DFT results

Formula  System  Theory  Remark  Result
P21/c HfO<sub>2</sub> with 9.38% of the cations replaced by Ca, charge-balanced by O vacancies at 4.69% site concentration  stress-free, one quasi-random Hf29Ca3O61 cell  r2SCAN+rVV10  -  mean net Bader charge of Ca 1.59 e; mean net Bader charge of Hf 2.71 e; mean net Bader charge of O -1.37 e
Ca-doped tetragonal (P42/nmc) HfO<sub>2</sub> with Ca on 3.12% of cation sites and compensating vacancies on 1.56% of O sites  clamped to the polar phase's (001) plane at -1% biaxial strain, in its own lowest orientation, one quasi-random Hf31CaO63 cell  r2SCAN+rVV10  -  mean net Bader charge of Ca 1.58 e; mean net Bader charge of Hf 2.73 e; mean net Bader charge of O -1.37 e
P21/c HfO<sub>2</sub> with 6.25% of the cations replaced by Ca, charge-balanced by O vacancies at 3.12% site concentration  clamped to the polar phase's (111) plane at +2% biaxial strain, in its own lowest orientation, one quasi-random Hf30Ca2O62 cell  r2SCAN+rVV10  -  mean net Bader charge of Ca 1.57 e; mean net Bader charge of Hf 2.71 e; mean net Bader charge of O -1.36 e
Ca-doped polar orthorhombic ZrO<sub>2</sub> (Pca2₁) with Ca on 9.38% of cation sites and charge-compensating vacancies on 4.69% of O sites  stress-free, one quasi-random Zr29Ca3O61 cell  r2SCAN+rVV10  the polar phase is strongly distorted  mean net Bader charge of Ca 1.59 e; mean net Bader charge of Zr 2.68 e; mean net Bader charge of O -1.35 e
polar orthorhombic (Pca21) ZrO2 with Ca on 3.12% of the cation sites and compensating vacancies on 1.56% of the O sites  (001) film at -1% biaxial strain, one quasi-random Zr31CaO63 cell  r2SCAN+rVV10  -  mean net Bader charge of Ca 1.58 e; mean net Bader charge of Zr 2.69 e; mean net Bader charge of O -1.35 e
P21/c Hf<sub>0.5</sub>Zr<sub>0.5</sub>O<sub>2</sub> with 3.12% of the cations replaced by Ca, charge-balanced by O vacancies at 1.56% site concentration  clamped to the polar phase's (001) plane at -3% biaxial strain, in its own lowest orientation, one quasi-random Zr16Hf15CaO63 cell  r2SCAN+rVV10  -  mean net Bader charge of Ca 1.56 e; mean net Bader charge of Hf 2.71 e; mean net Bader charge of Zr 2.67 e; mean net Bader charge of O -1.35 e
Ca-doped polar orthorhombic Hf<sub>0.5</sub>Zr<sub>0.5</sub>O<sub>2</sub> (Pca2₁) with Ca on 6.25% of cation sites and charge-compensating vacancies on 3.12% of O sites  (001) film at 0% biaxial strain, one quasi-random Hf15Zr15Ca2O62 cell  r2SCAN+rVV10  -  mean net Bader charge of Ca 1.58 e; mean net Bader charge of Hf 2.72 e; mean net Bader charge of Zr 2.68 e; mean net Bader charge of O -1.36 e
P21/c Hf<sub>0.25</sub>Zr<sub>0.75</sub>O<sub>2</sub> with 3.12% of the cations replaced by Ca, charge-balanced by O vacancies at 1.56% site concentration  stress-free, one quasi-random Zr24Hf7CaO63 cell  r2SCAN+rVV10  -  mean net Bader charge of Ca 1.57 e; mean net Bader charge of Zr 2.68 e; mean net Bader charge of Hf 2.72 e; mean net Bader charge of O -1.35 e